Relaxed structures from a DFT study of an ordered monolayer of the thiol C6H6S (R-SH → RS* + H*, R = phenyl, H* on a surface anion) on bare MgO(100)

They can include metastable forms, forms that only their symmetry keeps from distorting, and reference structures, such as a clean host or a free molecule. Many lattices were held, and may come from another functional. Learned potentials proposed many of the starting structures, and made any amorphous part.

A slab (12 C, 12 H, 15 Mg, 15 O and 2 S atoms), relaxed in rev-vdW-DF2 with the first 10 atoms held:
56
Lattice="-5.9328 2.9664 0 -2.9664 -5.9328 0 0 0 30" pbc="T T F"
O -4.468 -4.457 1
Mg -5.951 -2.973 1.04
Mg -2.985 -2.973 1.04
O -7.435 -1.491 1
O -4.468 -1.491 1
O -1.502 -1.491 1
Mg -5.951 -0.007 1.04
Mg -2.985 -0.007 1.04
Mg -0.018 -0.007 1.04
O -4.468 1.476 1
Mg -4.473 -4.454 3.146
O -5.966 -2.982 3.137
O -2.983 -2.976 3.15
Mg -7.442 -1.482 3.14
Mg -4.451 -1.483 3.143
Mg -4.466 1.466 3.105
Mg -1.507 -1.496 3.159
O -5.942 0.005 3.154
O -2.986 0.004 3.165
O -0.014 -0.017 3.152
Mg -3.031 -5.869 5.243
Mg -5.896 -2.919 5.211
O -4.47 -1.475 5.211
O -4.507 -4.452 5.265
O -7.434 -1.513 5.25
O -1.458 -1.504 5.294
Mg -6.009 -0.067 5.287
O -4.488 1.573 5.328
Mg -2.989 -2.968 5.358
Mg -2.919 -0.087 5.369
H -4.435 1.215 6.316
H -6.737 -3.009 7.813
S -4.2 -0.035 7.753
S -3.171 -3.779 7.958
H -1.289 -1.596 8.112
H -4.486 -3.667 8.3
C -6.62 -3.43 8.819
C -3.842 1.123 9.039
C -1.552 -1.886 9.133
C -2.499 -2.893 9.35
H -6.179 -1.497 9.663
C -6.342 -2.557 9.875
H -6.15 2.499 10.053
C -0.959 -1.25 10.225
C -3.742 0.65 10.36
H -3.881 -0.417 10.552
C -2.866 -3.254 10.652
H -3.601 -4.045 10.813
C -6.265 -3.042 11.182
C -3.481 1.524 11.415
C -1.319 -1.608 11.526
C -2.279 -2.6 11.737
H -6.053 -2.357 12.007
H -0.849 -1.105 12.376
H -3.417 1.127 12.433
H -2.57 -2.881 12.753

A slab (12 C, 12 H, 15 Mg, 15 O and 2 S atoms), relaxed in rev-vdW-DF2 with the first 10 atoms held:
56
Lattice="-5.9328 2.9664 0 -2.9664 -5.9328 0 0 0 30" pbc="T T F"
O -4.468 -4.457 1
Mg -5.951 -2.973 1.04
Mg -2.985 -2.973 1.04
O -7.435 -1.491 1
O -4.468 -1.491 1
O -1.502 -1.491 1
Mg -5.951 -0.007 1.04
Mg -2.985 -0.007 1.04
Mg -0.018 -0.007 1.04
O -4.468 1.476 1
Mg -4.468 -4.45 3.144
O -5.971 -2.986 3.144
O -2.982 -2.976 3.142
Mg -7.437 -1.481 3.147
Mg -4.461 -1.483 3.142
Mg -4.476 1.469 3.094
Mg -1.495 -1.504 3.161
O -5.936 0.006 3.166
O -2.99 0.01 3.155
O -0.011 -0.023 3.159
Mg -5.888 -2.91 5.233
O -7.442 -1.521 5.236
O -4.44 -1.478 5.201
Mg -3.035 -5.87 5.271
O -4.514 -4.45 5.251
Mg -2.99 -2.966 5.335
O -1.469 -1.487 5.282
Mg -2.933 -0.07 5.271
Mg -6.03 -0.076 5.384
O -4.435 1.559 5.421
H -4.546 1.239 6.4
S -4.938 -0.209 7.769
S -2.765 -4.036 7.862
H -5.556 -3.577 8.198
H -1.051 -1.077 8.248
H -7.439 -0.813 8.311
C -5.083 -3.478 9.18
C -5.554 0.586 9.228
C -6.556 1.576 9.205
C -3.695 -3.621 9.313
H -6.95 -3.129 10.195
C -5.868 -3.235 10.305
C -1.092 -0.826 10.392
H -1.873 -0.063 10.352
H -4.293 -0.618 10.504
C -5.059 0.162 10.475
C -3.092 -3.511 10.569
H -2.01 -3.623 10.676
C -5.272 -3.135 11.566
C -6.508 1.728 11.624
C -3.888 -3.266 11.691
C -5.532 0.729 11.659
H -5.892 -2.946 12.445
H -0.945 -0.787 12.549
H -5.126 0.387 12.615
H -3.411 -3.179 12.671

A slab (12 C, 12 H, 15 Mg, 15 O and 2 S atoms), relaxed in rev-vdW-DF2 with the first 10 atoms held:
56
Lattice="-8.8991 5.9328 0 -2.9664 -2.9664 0 0 0 30" pbc="T T F"
O -4.468 -1.491 1
O -1.502 -1.491 1
Mg -5.951 -0.007 1.04
Mg -2.985 -0.007 1.04
Mg -0.018 -0.007 1.04
O -7.435 1.476 1
O -4.468 1.476 1
Mg -8.917 2.96 1.04
Mg -5.951 2.96 1.04
O -7.435 4.442 1
Mg -1.498 -1.499 3.136
O -3.002 0.014 3.15
O -0.019 -0.012 3.125
Mg -4.462 1.477 3.101
O -8.912 2.952 3.14
Mg -7.444 4.449 3.14
Mg -4.464 -1.491 3.152
O -5.955 0.001 3.188
Mg -7.44 1.48 3.165
O -5.937 2.942 3.164
O -4.448 -1.499 5.21
O -1.506 -1.506 5.233
Mg -2.908 -0.079 5.274
O -7.446 1.478 5.287
Mg -8.94 2.971 5.306
Mg -6.025 3.026 5.255
O -7.443 4.45 5.262
Mg -8.916 5.913 5.266
Mg -5.942 0.008 5.358
O -4.528 1.484 5.37
H -4.187 1.521 6.366
S -5.8 -1.019 7.722
H -7.648 1.261 7.941
S -8.909 4.283 7.955
H -2.865 -1.42 8.28
H -7.712 4.112 8.572
C -7.739 0.64 8.839
C -3.99 2.448 8.965
C -2.407 -1.521 9.267
C -9.92 4.294 9.418
H -9.156 1.954 9.785
C -8.59 1.027 9.877
C -4.098 1.695 10.146
H -4.306 -1.444 10.257
H -3.497 0.793 10.251
C -3.226 -1.522 10.395
C -9.361 4.195 10.698
H -8.28 4.112 10.818
C -5.725 3.237 11.047
C -4.959 2.078 11.172
C -2.673 -1.614 11.675
C -10.189 4.209 11.82
H -6.386 3.555 11.858
H -5.031 1.461 12.073
H -3.325 -1.614 12.552
H -9.74 4.14 12.814

A slab (12 C, 12 H, 18 Mg, 18 O and 2 S atoms), relaxed in rev-vdW-DF2 with the first 12 atoms held:
62
Lattice="-5.9328 5.9328 0 -2.9664 -5.9328 0 0 0 30" pbc="T T F"
Mg -2.985 -2.973 1.04
O -4.468 -1.491 1
O -1.502 -1.491 1
Mg -5.951 -0.007 1.04
Mg -2.985 -0.007 1.04
Mg -0.018 -0.007 1.04
O -7.435 1.476 1
O -4.468 1.476 1
O -1.502 1.476 1
Mg -5.951 2.96 1.04
Mg -2.985 2.96 1.04
O -4.468 4.442 1
Mg -4.464 -1.497 3.095
O -2.998 -0.017 3.144
O -0.014 -0.01 3.137
Mg -7.433 1.484 3.143
Mg -4.476 1.482 3.147
Mg -1.492 1.483 3.14
O -2.992 -2.958 3.162
Mg -1.497 -1.499 3.156
O -5.941 -0.023 3.15
O -5.951 2.958 3.154
O -2.976 2.972 3.159
Mg -4.474 4.435 3.154
Mg -0.024 -0.018 5.248
Mg -6.002 0.052 5.241
Mg -2.931 0.05 5.233
O -1.497 1.488 5.217
Mg -2.907 -3.04 5.334
O -1.52 -1.471 5.271
O -4.497 -1.405 5.342
O -7.439 1.453 5.254
O -4.466 1.453 5.253
Mg -3.045 2.9 5.282
O -4.448 4.445 5.297
Mg -5.946 2.973 5.369
H -4.397 -1.755 6.316
S -4.045 -2.991 7.775
H -2.355 -0.566 7.823
S -6.29 2.296 7.985
H -7.666 2.397 7.955
H -7.441 -1.402 8.161
C -3.004 -0.568 8.709
C -3.862 -1.657 8.937
C -5.06 4.5 9.086
C -6.023 3.503 9.269
H -2.233 1.3 9.419
C -2.91 0.472 9.633
H -7.061 0.29 9.934
C -4.606 -1.683 10.13
C -7.819 -0.481 10.087
H -5.29 -2.514 10.317
C -6.768 3.449 10.455
H -7.527 2.675 10.588
C -3.664 0.444 10.808
C -4.504 -0.643 11.055
C -5.605 5.414 11.26
C -6.564 4.413 11.44
H -3.595 1.265 11.527
H -5.104 -0.681 11.969
H -8.417 0.238 12.034
H -1.236 -1.546 12.349

A slab (12 C, 12 H, 18 Mg, 18 O and 2 S atoms), relaxed in rev-vdW-DF2 with the first 12 atoms held:
62
Lattice="5.9328 0 0 0 8.8991 0 0 0 30" pbc="T T F"
O 1.464 1.476 1
O 4.431 1.476 1
Mg 2.948 2.96 1.04
Mg 5.915 2.96 1.04
O 1.464 4.442 1
O 4.431 4.442 1
Mg 2.948 5.926 1.04
Mg 5.915 5.926 1.04
O 1.464 7.408 1
O 4.431 7.408 1
Mg 2.948 8.892 1.04
Mg 5.915 8.892 1.04
O 2.96 0.001 3.144
Mg 1.457 1.479 3.143
Mg 4.438 1.479 3.095
O 2.958 2.949 3.146
Mg 1.455 4.457 3.147
O 2.95 5.926 3.142
O 5.912 5.925 3.149
Mg 1.458 7.391 3.141
O 5.903 0.001 3.159
O 5.903 2.95 3.168
Mg 4.44 4.448 3.16
Mg 4.438 7.399 3.153
O 1.468 1.469 5.213
Mg 2.892 3.008 5.225
Mg 2.89 8.836 5.226
Mg 0.043 3.036 5.346
O 4.416 4.418 5.274
O 1.481 4.462 5.27
Mg 2.956 5.924 5.267
O 1.476 7.393 5.261
O 4.429 7.432 5.277
Mg 0.044 8.831 5.283
O 4.336 1.452 5.358
Mg 5.906 5.927 5.375
H 4.697 1.518 6.334
H 4.358 7.836 7.702
S 0.086 1.747 7.756
H 3.346 3.022 7.967
H 0.002 4.323 8.127
S 0.258 5.666 8.104
C 4.072 7.345 8.635
C 3.625 2.594 8.936
C 4.867 1.956 9.09
C 4.79 6.222 9.066
H 2.447 8.706 9.053
C 3.003 7.827 9.394
H 1.782 3.216 9.854
C 2.742 2.719 10.009
C 4.45 5.593 10.269
C 5.208 1.462 10.365
H 0.236 0.958 10.498
H 5.012 4.721 10.614
C 2.645 7.185 10.579
C 3.369 6.072 11.013
H 1.797 7.551 11.165
C 3.087 2.22 11.266
C 4.328 1.597 11.438
H 3.091 5.56 11.937
H 2.394 2.317 12.105
H 4.608 1.194 12.415

A slab (12 C, 12 H, 18 Mg, 18 O and 2 S atoms), relaxed in rev-vdW-DF2 with the first 12 atoms held:
62
Lattice="-5.9328 5.9328 0 -2.9664 -5.9328 0 0 0 30" pbc="T T F"
Mg -2.985 -2.973 1.04
O -4.468 -1.491 1
O -1.502 -1.491 1
Mg -5.951 -0.007 1.04
Mg -2.985 -0.007 1.04
Mg -0.018 -0.007 1.04
O -7.435 1.476 1
O -4.468 1.476 1
O -1.502 1.476 1
Mg -5.951 2.96 1.04
Mg -2.985 2.96 1.04
O -4.468 4.442 1
Mg -1.487 -1.479 3.15
O -5.945 -0.013 3.132
Mg -7.44 1.472 3.144
Mg -4.465 1.482 3.145
Mg -1.496 1.473 3.1
O -5.95 2.963 3.13
Mg -4.469 4.443 3.141
O -3.002 -2.978 3.16
Mg -4.48 -1.503 3.15
O -2.974 0.002 3.162
O -0.034 0.011 3.161
O -2.968 2.936 3.167
Mg -3.049 -0.052 5.249
Mg -5.958 0.009 5.233
O -7.431 1.498 5.22
Mg -5.948 2.946 5.241
O -4.464 4.437 5.22
Mg -2.92 -2.924 5.261
O -4.471 -1.506 5.287
O -1.5 -1.47 5.262
O -4.475 1.459 5.27
O -1.568 1.504 5.423
Mg -3.057 3.007 5.356
Mg -5.868 5.847 5.386
H -4.205 -4.555 6.394
H -1.702 -1.513 7.687
S -2.871 -5.135 7.827
H -6.702 -1.282 7.871
S -6.043 -2.458 8.089
H -4.112 0.779 8.306
C -1.848 -1.023 8.655
C -1.092 0.124 8.959
C -4.622 1.402 9.046
C -4.341 2.768 9.132
H -3.289 -2.469 9.315
C -2.733 -1.568 9.584
H -5.716 -0.243 9.886
C -5.526 0.83 9.942
C -4.968 3.56 10.103
C -1.255 0.707 10.231
H -4.759 4.63 10.162
H -3.631 -4.344 10.493
C -2.892 -0.978 10.84
C -6.162 1.612 10.904
C -5.882 2.979 10.98
C -2.147 0.161 11.157
H -3.594 -1.399 11.564
H -6.879 1.159 11.593
H -6.387 3.608 11.716
H -2.265 0.639 12.133

A slab (12 C, 12 H, 18 Mg, 18 O and 2 S atoms), relaxed in rev-vdW-DF2 with the first 12 atoms held:
62
Lattice="5.9328 0 0 0 8.8991 0 0 0 30" pbc="T T F"
O 1.464 1.476 1
O 4.431 1.476 1
Mg 2.948 2.96 1.04
Mg 5.915 2.96 1.04
O 1.464 4.442 1
O 4.431 4.442 1
Mg 2.948 5.926 1.04
Mg 5.915 5.926 1.04
O 1.464 7.408 1
O 4.431 7.408 1
Mg 2.948 8.892 1.04
Mg 5.915 8.892 1.04
O 2.96 0.001 3.144
Mg 1.457 1.479 3.143
Mg 4.438 1.478 3.094
O 2.958 2.949 3.145
Mg 1.454 4.457 3.147
O 2.95 5.926 3.142
O 5.912 5.925 3.149
Mg 1.458 7.39 3.141
O 5.902 0.001 3.159
O 5.903 2.95 3.168
Mg 4.44 4.448 3.16
Mg 4.438 7.399 3.153
O 1.467 1.469 5.213
Mg 2.892 3.008 5.225
Mg 2.89 8.835 5.226
Mg 0.043 3.036 5.346
O 4.416 4.417 5.274
O 1.481 4.462 5.27
Mg 2.956 5.924 5.267
O 1.475 7.394 5.261
O 4.428 7.432 5.277
Mg 0.043 8.831 5.282
O 4.336 1.451 5.357
Mg 5.906 5.927 5.376
H 4.695 1.519 6.334
H 4.359 7.835 7.708
S 0.082 1.756 7.757
H 3.346 3.04 7.962
H 0.007 4.324 8.126
S 0.262 5.667 8.105
C 4.077 7.345 8.643
C 3.621 2.61 8.932
C 4.861 1.968 9.089
C 4.797 6.222 9.072
H 2.455 8.708 9.066
C 3.012 7.828 9.406
H 1.778 3.237 9.848
C 2.737 2.738 10.003
C 4.461 5.593 10.277
C 5.199 1.476 10.364
H 0.225 0.969 10.499
H 5.024 4.722 10.619
C 2.657 7.186 10.593
C 3.383 6.073 11.023
H 1.811 7.552 11.181
C 3.079 2.239 11.261
C 4.318 1.613 11.436
H 3.108 5.561 11.949
H 2.384 2.338 12.099
H 4.596 1.212 12.414

A slab (12 C, 12 H, 21 Mg, 21 O and 2 S atoms), relaxed in rev-vdW-DF2 with the first 14 atoms held:
68
Lattice="-8.8991 2.9664 0 -2.9664 -5.9328 0 0 0 30" pbc="T T F"
O -4.468 -4.457 1
Mg -8.917 -2.973 1.04
Mg -5.951 -2.973 1.04
Mg -2.985 -2.973 1.04
O -10.401 -1.491 1
O -7.435 -1.491 1
O -4.468 -1.491 1
O -1.502 -1.491 1
Mg -8.917 -0.007 1.04
Mg -5.951 -0.007 1.04
Mg -2.985 -0.007 1.04
Mg -0.018 -0.007 1.04
O -7.435 1.476 1
O -4.468 1.476 1
Mg -4.463 -4.463 3.147
O -5.962 -2.98 3.141
O -2.987 -2.973 3.133
Mg -10.41 -1.495 3.145
Mg -7.437 -1.484 3.144
Mg -4.465 -1.48 3.137
Mg -1.489 -1.493 3.14
O -8.917 -0.012 3.143
Mg -4.475 1.471 3.101
O -8.911 -2.98 3.158
O -5.941 0.001 3.163
O -2.99 0.003 3.154
O -0.02 -0.009 3.156
Mg -7.433 1.478 3.168
Mg -2.981 -2.986 5.235
Mg -5.895 -2.913 5.221
O -4.451 -1.478 5.241
O -7.416 -4.379 5.282
O -4.498 -4.442 5.276
Mg -8.968 -2.904 5.281
O -10.419 -1.475 5.281
O -7.442 -1.504 5.261
O -1.499 -1.518 5.266
Mg -2.92 -0.072 5.262
Mg -8.921 -0.001 5.257
O -7.417 1.47 5.287
Mg -6.018 -0.066 5.351
Mg -0.022 -0.007 5.353
H -4.449 1.227 6.267
H -9.605 -3.651 7.515
H -1.958 -0.187 7.946
S -4.579 0.257 7.893
H -3.95 -3.531 7.978
C -8.779 -3.189 8.075
H -9.679 -1.227 8.099
S -0.624 -0.499 8.062
C -8.832 -1.835 8.429
C -7.702 -4.004 8.482
C -3.421 -3.786 8.902
C -3.168 -5.13 9.208
C -7.826 -1.27 9.211
C -6.726 -3.432 9.319
H -3.249 -1.741 9.549
H -7.858 -0.208 9.465
H -5.902 -4.052 9.677
C -6.786 -2.084 9.671
C -3.027 -2.784 9.789
H -5.995 -1.658 10.293
C -11.411 -2.5 10.396
H -8.247 2.383 10.626
C -2.355 -3.119 10.968
C -10.997 -1.492 11.268
H -2.031 -2.331 11.652
H -10.466 -1.757 12.185

A slab (12 C, 12 H, 21 Mg, 21 O and 2 S atoms), relaxed in rev-vdW-DF2 with the first 14 atoms held:
68
Lattice="-8.8991 2.9664 0 -2.9664 -5.9328 0 0 0 30" pbc="T T F"
O -4.468 -4.457 1
Mg -8.917 -2.973 1.04
Mg -5.951 -2.973 1.04
Mg -2.985 -2.973 1.04
O -10.401 -1.491 1
O -7.435 -1.491 1
O -4.468 -1.491 1
O -1.502 -1.491 1
Mg -8.917 -0.007 1.04
Mg -5.951 -0.007 1.04
Mg -2.985 -0.007 1.04
Mg -0.018 -0.007 1.04
O -7.435 1.476 1
O -4.468 1.476 1
Mg -4.465 -4.468 3.107
O -3.004 -2.983 3.145
Mg -10.405 -1.498 3.147
Mg -7.444 -1.479 3.139
Mg -4.472 -1.478 3.14
Mg -1.486 -1.487 3.139
O -8.92 -0.007 3.133
Mg -4.481 1.47 3.118
O -8.909 -2.978 3.154
O -5.949 -2.991 3.155
O -5.939 -0.006 3.157
O -2.979 0.011 3.175
O -0.027 0.005 3.166
Mg -7.423 1.473 3.158
Mg -5.958 -2.852 5.231
Mg -2.929 -2.946 5.239
O -7.463 -1.491 5.248
O -4.462 -1.503 5.232
O -1.492 -1.499 5.221
O -7.402 1.459 5.245
O -7.374 -4.363 5.258
Mg -8.964 -2.903 5.322
O -10.43 -1.471 5.253
Mg -2.983 -0.129 5.316
Mg -8.923 -0.007 5.264
O -4.533 -4.378 5.375
Mg -6.045 -0.054 5.403
Mg -8.825 2.876 5.374
H -4.496 1.212 6.243
H -4.377 -4.738 6.367
H -9.909 -3.525 7.603
H -3.843 -2.95 7.788
S -0.901 -0.006 7.764
S -4.916 0.253 7.769
C -8.98 -3.115 8.02
H -9.769 -1.11 8.182
C -7.906 -3.983 8.304
C -8.917 -1.762 8.391
C -3.368 -3.343 8.697
C -3.304 -4.73 8.927
C -6.791 -3.468 8.993
C -7.802 -1.261 9.056
H -5.958 -4.134 9.23
H -7.754 -0.205 9.333
C -6.747 -2.127 9.369
H -2.943 -1.364 9.418
C -2.888 -2.432 9.639
H -5.867 -1.749 9.893
C -2.777 -5.174 10.153
H -8.656 2.651 10.348
C -2.344 -2.889 10.841
C -2.3 -4.263 11.095
H -1.963 -2.177 11.576
H -10.778 -1.667 12.032

A slab (12 C, 12 H, 21 Mg, 21 O and 2 S atoms), relaxed in rev-vdW-DF2 with the first 14 atoms held:
68
Lattice="-8.8991 2.9664 0 -2.9664 -5.9328 0 0 0 30" pbc="T T F"
O -4.468 -4.457 1
Mg -8.917 -2.973 1.04
Mg -5.951 -2.973 1.04
Mg -2.985 -2.973 1.04
O -10.401 -1.491 1
O -7.435 -1.491 1
O -4.468 -1.491 1
O -1.502 -1.491 1
Mg -8.917 -0.007 1.04
Mg -5.951 -0.007 1.04
Mg -2.985 -0.007 1.04
Mg -0.018 -0.007 1.04
O -7.435 1.476 1
O -4.468 1.476 1
Mg -4.465 -4.454 3.14
Mg -7.434 -4.442 3.108
O -2.988 -2.979 3.129
Mg -4.456 -1.496 3.127
Mg -1.488 -1.501 3.128
O -2.996 0.01 3.126
Mg -7.446 1.479 3.12
O -8.922 -2.993 3.193
O -5.961 -2.97 3.158
Mg -10.405 -1.495 3.161
Mg -7.449 -1.493 3.16
O -8.903 -0.009 3.165
O -5.951 0.013 3.162
O -8.904 2.949 3.156
O -4.435 -1.468 5.242
O -1.503 -1.486 5.164
Mg -5.94 -0.112 5.229
Mg -2.915 -0.06 5.218
Mg -3.064 -5.879 5.334
O -4.487 -4.445 5.251
Mg -2.986 -2.968 5.271
Mg -5.87 -2.941 5.32
O -10.45 -1.505 5.277
O -7.424 -1.479 5.258
O -4.392 1.417 5.271
Mg -8.92 -2.837 5.402
Mg -9.023 -0.056 5.393
O -7.33 1.479 5.351
H -7.667 1.419 6.333
H -4.711 1.527 6.273
H -6.445 -1.664 7.653
S -9.177 1.195 7.668
S -8.449 -3.841 7.849
C -5.947 -2.574 8.002
H -3.992 -1.659 8.102
C -6.723 -3.723 8.254
C -4.575 -2.563 8.299
C -6.09 -4.832 8.853
C -3.954 -3.68 8.855
H -8.696 -1.349 8.955
C -4.729 -4.809 9.149
H -2.883 -3.659 9.077
H -3.727 0.227 9.109
C -8.382 0.778 9.202
C -8.298 -0.563 9.605
H -1.305 0.247 9.61
H -10.881 -3.111 9.741
C -7.877 1.775 10.052
C -7.69 -0.902 10.815
H -7.612 -1.956 11.096
C -7.285 1.433 11.268
C -7.18 0.093 11.652
H -6.887 2.222 11.911
H -6.703 -0.173 12.598
